DFT results

[transition-state theory on ωB97M-V//r2SCAN+rVV10] methylated amorphous SiO2 model of SiOCH (2.8 × 10¹⁴ Si-CH3/cm², 1.4 × 10¹⁴ OH/cm²) following chemisorption by O-H* + MoOF4 → O-MoOF3* + HF, reaction MoOF3* + H2 → MoHF3(OH)*, 1.45 nm² slab cell, gas phase at 10 Pa (remark: not checked against measurements; one patch of a glass that a learned potential made; the adsorbed and transition states count from slightly different forms of the surface; the reference surface relaxed to a lower form; the slab may have a lower form; with estimated vibrations): log10 of the rate constant of the reaction from the adsorbed state in s⁻¹ (250 °C) = -10.9
[transition-state theory on HSE06-D3(BJ)//r2SCAN+rVV10] amorphous Al2O3 film surface with an areal OH density of 7.2/nm², reaction O-H* + MoCp2H2 → O-MoH2(C5H5)* + CpH (MoCp2H2 = bis(cyclopentadienyl)dihydridomolybdenum) at a full inhibitor layer of acetic acid (bound by AcOH + OH* → C2H3O2* + H2O; 5.4 per nm²), less one molecule per cell,, 1.11 nm² slab cell, gas phase at 10 Pa (remark: not checked against measurements; a higher saddle may lie on the way; an unconfirmed saddle; one patch of a glass that a learned potential made; the reference layer relaxed to a lower form; the slab has a lower form; with estimated vibrations): log10 of the rate constant of the reaction from the adsorbed state in s⁻¹ (250 °C) = -27.8
[transition-state theory on optB88-vdW//r2SCAN+rVV10] beta-Si3N4 (0001) with 6.0 OH and 6.0 NH groups per nm², reaction N-H* + HfCl4 → N-HfCl3* + HCl, 1.50 nm² slab cell, gas phase at 10 Pa (remark: r2SCAN+rVV10 missed its lab check on sticking probabilities; a higher saddle may lie on the way; a lower path may exist; includes a surface proton's move; other bonds change too; the slab has a lower form; with estimated vibrations): log10 of the rate constant of the reaction from the adsorbed state in s⁻¹ (250 °C) = -12.0
[transition-state theory on optB88-vdW//r2SCAN+rVV10] Cu2O(100) with 5.6 bridging OH per nm² (a model of copper's native oxide), reaction Hf(NMe2)4 → Hf(NMe2)3* + NMe2* (Hf(NMe2)4 = tetrakis(dimethylamido)hafnium) at a full inhibitor layer of aniline (bound by aniline + OH* → C6H6N* + H2O; 4.2 per nm²), less one molecule per cell,, 1.43 nm² cell, gas at 10 Pa (remark: not checked against measurements; from a constrained structure, not a true saddle; the top may be a constrained point on the way into the layer; with estimated vibrations): log10 of the rate constant of the reaction from the adsorbed state in s⁻¹ (250 °C) = -13.4